Simulation summary

At the PET-OMAD-S (machine-learned potential) level, WInO4 [Pmmm] shows a shear modulus (Hill average) of 77.68 GPa, a Young's modulus (Hill average) of 204.4 GPa, a highest zone-centre vibration of the computed cell of 815.5 cm⁻¹, a Poisson's ratio (Hill average) of 0.316, a longitudinal speed of sound in a polycrystal of 5.929 km/s and a transverse speed of sound in a polycrystal of 3.076 km/s. At the DFT-r2SCAN level, the LaInPo2 (0 1 0) surface [Amm2] (8.9 Å slab) shows a surface energy of 0.52 J/m². At the GW (G0W0 from r2SCAN) level, Mg2AlGa3O8 [R-3m] shows a calculated band gap of 6.10 eV. At the HISS level, a (11-20)-oriented film of RhCo3Pt (thickness of about 8 Å, with substitution of the outermost Rh by Ni) shows a magnetic moment of 1.49 μB per atom. At the DFT-PBEsol level, the (100) surface of Cs2PdI2Cl4 [I4/mmm] (4.0 Å film) shows an ionization energy of 6.09 eV. At the PBEsol+DMFT level, InCuGa2O4 [P-1] shows a largest lasting moment of a d shell in the paramagnet of 0.007 μB and a largest instantaneous moment of a d shell of 0.344 μB. According to DFT-PBEsol, the (100) surface of La5PAs4 [Immm] (4.3 Å film) has a mean distance to the nearest neighbour of 2.811 Å, a distance between the film's outermost nuclei of 1.960 Å and a shortest distance between two atoms of 2.744 Å. At the r2SCAN+rVV10 level, strontium at the tantalum position (Sr_{Ta}) (7-fold site) in Ta3B4 [Immm] (1 out of 15) shows a density of states within about 0.4 eV of the Fermi level of 0.222 states/eV per atom. According to r2SCAN+rVV10, a neutral tellurium-on-tungsten antisite defect (Te_{W}) in WMoSe3Te [P-6m2] (48 atoms/cell) has a mean outward shift of the defect site's first shell of neighbours of 0.161 Å and a largest shift of a host atom of 0.226 Å. According to BLYP, La4GaSb [C2/c] has a density of states within about 0.4 eV of the Fermi level of 1.332 states/eV per atom. When BaCuSeF (P4/nmm) is measured, the band gap is 3.0 eV (298 K, bulk sample, undoped). At the HISS+SOC level, the (100) surface of BaCuSeF [P4/nmm] (4.2 Å film) shows a calculated smallest direct gap of 2.307 eV. At the PBEsol+DMFT level, platinum at the iron position (Pt_{Fe}) (14-fold site) in VFe4Al3 [P4/mmm] (1 out of 16) shows a largest lasting moment of a d shell in the paramagnet of 0.574 μB and a largest instantaneous moment of a d shell of 1.799 μB. In experiments on undoped MgSiN2 (Pna21), the band gap is 5.6 eV (X-ray emission and absorption). At the r2SCANh level, antimony at the magnesium position (Sb_{Mg}) in orthorhombic MgSiN2 [Pna2_1] (Sb doping level: 12.5%) (remark: doubtful) shows a calculated widest gap near the Fermi level of 1.339 eV. According to DFT-r2SCAN, Ta4CrMn [P4/mmm] has a density of states within about 0.4 eV of the Fermi level of 0.722 states/eV per atom. According to DFT (LDA), the Au6GeBi2 (0001) surface [P-3m1] (17.4 Å slab) has a work function of 5.14 eV. Experimentally, ZrO2 (phase not stated) has an electron affinity of 2.4 eV. According to HSE06@PBE, the (110) surface of anatase-type ZrO2 [I41/amd] (5.7 Å film) has an electron affinity of 2.12 eV.